Calculated properties

r2SCAN gives the Pd-Cu-Au compound Pd5CuAu2 (I4/mmm, no. 139) a nearest neighbours (Cu–Au) of 2.75 Å, a nearest neighbours (Pd–Au) of 2.75 Å and a nearest neighbours (Pd–Pd) of 2.75 Å.